PBEsol+DMFT predicts that Co7Pd3 [P-6m2] has a largest long-lived d-shell local moment in the paramagnetic state of 1.605 μB and a highest instantaneous on-site magnetic moment of the d electrons of 1.886 μB.